{"compound": "NO adsorbed on β-Si3N4(0001) with 6.0 F and 6.0 NH per nm²", "system": "coverage 0.67 per nm², intact", "method": "r²SCAN+rVV10", "Q_Bader(adsorbate), net [e]": 0.01, "VL shift upon adsorption [eV]": -0.07, "absolute Hirshfeld spin moment of the adsorbate [μB]": 0.96}
{"compound": "CH₃N(CH₂)CH₃ on Al/Co-terminated CoAl(110)", "method": "rev-vdW-DF2", "adsorbate net charge from Bader charge analysis [e]": -0.56, "adsorption-induced work function shift Δφ for a surface area of 0.91 nm² per adsorbate [eV]": -1.11, "largest harmonic frequency of the adsorbed species [1/cm]": 3026}
{"compound": "Ir(cyclo[CH₂CHCHCHCHCH])/Ir(211)", "method": "rev-vdW-DF2", "adsorbate net charge from Bader charge analysis [e]": -0.02, "adsorption-induced work function shift Δφ for a surface area of 1.09 nm² per adsorbate [eV]": -1.00, "largest harmonic frequency of the adsorbed species [1/cm]": 3052}
{"compound": "cyclo[CCHCHCHCH] adsorbed on Al/Ir-terminated IrAl(110)", "method": "rev-vdW-DF2", "adsorbate net charge from Bader charge analysis [e]": -0.69, "adsorption-induced work function shift Δφ for a surface area of 1.02 nm² per adsorbate [eV]": -0.35, "largest harmonic frequency of the adsorbed species [1/cm]": 3131}
{"compound": "CN on N/Ti-terminated TiN(100)", "method": "rev-vdW-DF2", "adsorbate net charge from Bader charge analysis [e]": -0.79, "adsorption-induced work function shift Δφ for a surface area of 1.07 nm² per adsorbate [eV]": 0.87, "largest harmonic frequency of the adsorbed species [1/cm]": 2004}
{"compound": "thiophene adsorbed on bare W(110)", "system": "coverage 0.88 per nm², intact", "method": "r²SCAN+rVV10", "remark": "at best metastable, as a reacted form is lower in r2SCAN+rVV10", "Q_Bader(adsorbate), net [e]": -1.08, "Δφ upon adsorption [eV]": -0.79}
{"compound": "NH(ads) on Mo(110)", "method": "rev-vdW-DF2", "adsorbate net charge from Bader charge analysis [e]": -0.93, "adsorption-induced work function shift Δφ for a surface area of 1.12 nm² per adsorbate [eV]": -0.23, "largest harmonic frequency of the adsorbed species [1/cm]": 3360}
{"compound": "GeCl₄ on bare alpha-Al₂O₃(0001)", "system": "molecular adsorption, coverage 0.73 nm⁻²", "method": "r²SCAN+rVV10", "remark": "at best metastable, as a reacted form is lower in r2SCAN+rVV10", "Q_Bader(adsorbate), net [e]": -0.01, "VL shift upon adsorption [eV]": -0.55}
{"compound": "AlMe2(OiPr) adsorbed on hydroxylated monoclinic HfO2(-111), with 2.3 terminal OH and 2.3 bridging OH per nm²", "system": "coverage 0.76 per nm², intact", "method": "r²SCAN+rVV10", "Q_Bader(adsorbate), net [e]": 0.20, "VL shift upon adsorption [eV]": -0.04}
{"compound": "atomic H adsorbed on Si-terminated C54-TiSi2(111)", "method": "rev-vdW-DF2", "adsorbate net charge from Bader charge analysis [e]": -0.60, "adsorption-induced work function shift Δφ for a surface area of 1.36 nm² per adsorbate [eV]": -0.01, "largest harmonic frequency of the adsorbed species [1/cm]": 1397}
{"compound": "Si₂Cl₆ adsorbed on 4H-SiC(0001) with monolayer H termination of the top Si atoms", "system": "molecular adsorption, coverage 1.02 nm⁻²", "method": "r²SCAN+rVV10", "Q_Bader(adsorbate), net [e]": -0.01, "VL shift upon adsorption [eV]": -0.04}
{"compound": "CCCC adsorbed on Ru(10-11)", "method": "rev-vdW-DF2", "adsorbate net charge from Bader charge analysis [e]": -1.21, "adsorption-induced work function shift Δφ for a surface area of 0.93 nm² per adsorbate [eV]": 0.06, "largest harmonic frequency of the adsorbed species [1/cm]": 1579}
{"compound": "trimethyl(pyrrolidino)silane adsorbed on α-cristobalite SiO2(101) with 4.9 single silanols per nm²", "system": "molecular adsorption, coverage 0.61 nm⁻²", "method": "r²SCAN+rVV10", "Q_Bader(adsorbate), net [e]": 0.13, "VL shift upon adsorption [eV]": -0.56}
{"compound": "AlCl₃(ads) on diamond(111) with one C–H bond per topmost C atom", "system": "molecular adsorption, coverage 1.14 nm⁻²", "method": "r²SCAN+rVV10", "Q_Bader(adsorbate), net [e]": -0.03, "VL shift upon adsorption [eV]": 0.55}
{"compound": "Bi(NMe2)3 adsorbed on bare Cu(111)", "system": "coverage 0.67 per nm², intact", "method": "r²SCAN+rVV10", "remark": "partly dissociated, with a bond stretched by over 18%; at best metastable, as a reacted form is lower in r2SCAN+rVV10", "Q_Bader(adsorbate), net [e]": -0.32, "Δφ upon adsorption [eV]": -0.86}
{"compound": "Hf(HN(CH3)2)(N(CH3)2)2CpN adsorbed on Hf/N-terminated HfN(100)", "method": "rev-vdW-DF2", "remark": "the program warned about an electronic state", "adsorbate net charge from Bader charge analysis [e]": -1.44, "adsorption-induced work function shift Δφ for a surface area of 1.54 nm² per adsorbate [eV]": -0.25, "largest harmonic frequency of the adsorbed species [1/cm]": 3331}
{"compound": "SiH3(NEt2) adsorbed on bare CoSi2(111), ending in a Si-Co-Si trilayer", "system": "molecular adsorption, coverage 0.91 nm⁻²", "method": "r²SCAN+rVV10", "remark": "at best metastable, as a reacted form is lower in r2SCAN+rVV10", "Q_Bader(adsorbate), net [e]": -0.06, "Δφ upon adsorption [eV]": -1.38}
{"compound": "CCHCHCCHCHCH₂CO(ads) on Rh(211)", "method": "rev-vdW-DF2", "adsorbate net charge from Bader charge analysis [e]": -0.96, "adsorption-induced work function shift Δφ for a surface area of 1.07 nm² per adsorbate [eV]": -0.65, "largest harmonic frequency of the adsorbed species [1/cm]": 3038}
{"compound": "N₂H₄/Si(100)-(2×1)-Cl (one Cl bonded to each dimer atom)", "system": "molecular adsorption, coverage 0.85 nm⁻²", "method": "r²SCAN+rVV10", "Q_Bader(adsorbate), net [e]": 0.04, "VL shift upon adsorption [eV]": -0.42}
{"compound": "SiHMe3 adsorbed on a free monolayer of MoS2, with one top S in 16 missing", "system": "molecular adsorption, coverage 0.72 nm⁻²", "method": "r²SCAN+rVV10", "Q_Bader(adsorbate), net [e]": -0.01, "VL shift upon adsorption [eV]": -0.18}
{"compound": "SiH2Cl adsorbed on Si-terminated hexagonal MoSi2(10-11)", "method": "rev-vdW-DF2", "remark": "a pose with a barely broken bond is lower; some starts fell apart, so it may be short-lived", "adsorbate net charge from Bader charge analysis [e]": -0.36, "adsorption-induced work function shift Δφ for a surface area of 1.07 nm² per adsorbate [eV]": 0.07, "largest harmonic frequency of the adsorbed species [1/cm]": 2074}
{"compound": "acetylacetone (enol) adsorbed on bare β-Ga2O3(010)", "system": "molecular adsorption, coverage 0.73 nm⁻²", "method": "r²SCAN+rVV10", "remark": "the surface is metastable, as it has a lower form; at best metastable, as a reacted form is lower in r2SCAN+rVV10; a bond of the surface opens", "Q_Bader(adsorbate), net [e]": 0.11, "VL shift upon adsorption [eV]": -0.44}
{"compound": "cyclo[CH(SiH)CHCHCHCH] ring adsorbed on Si-terminated IrSi(011) (b < a < c setting)", "method": "rev-vdW-DF2", "adsorbate net charge from Bader charge analysis [e]": -0.48, "adsorption-induced work function shift Δφ for a surface area of 1.57 nm² per adsorbate [eV]": -0.47, "largest harmonic frequency of the adsorbed species [1/cm]": 3107}
{"compound": "SiClF2 adsorbed on Si-terminated tetragonal WSi2(112)", "method": "rev-vdW-DF2", "adsorbate net charge from Bader charge analysis [e]": -0.29, "adsorption-induced work function shift Δφ for a surface area of 1.24 nm² per adsorbate [eV]": 0.47, "largest harmonic frequency of the adsorbed species [1/cm]": 886}
{"compound": "Ru(cyclo[CH2CHCHCHCHCH])(CO)3 adsorbed on Ru/Si-terminated CsCl-type RuSi(110)", "method": "rev-vdW-DF2", "adsorbate net charge from Bader charge analysis [e]": -0.95, "adsorption-induced work function shift Δφ for a surface area of 1.7 nm² per adsorbate [eV]": -0.21, "largest harmonic frequency of the adsorbed species [1/cm]": 3069}
{"compound": "HfCl4 adsorbed on a free monolayer of h-BN", "system": "coverage 0.74 per nm², intact", "method": "r²SCAN+rVV10", "Q_Bader(adsorbate), net [e]": 0.00, "VL shift upon adsorption [eV]": 0.05}
{"compound": "CHCHCHCHCH* on Si-terminated Mo₅Si₃(110)", "method": "rev-vdW-DF2", "adsorbate net charge from Bader charge analysis [e]": -1.51, "adsorption-induced work function shift Δφ for a surface area of 1.01 nm² per adsorbate [eV]": -0.52, "largest harmonic frequency of the adsorbed species [1/cm]": 2999}
{"compound": "CH₃C(CH₂)CH₂ on Al/Rh-terminated RhAl(110)", "method": "rev-vdW-DF2", "adsorbate net charge from Bader charge analysis [e]": -0.23, "adsorption-induced work function shift Δφ for a surface area of 1.01 nm² per adsorbate [eV]": -0.68, "largest harmonic frequency of the adsorbed species [1/cm]": 3083}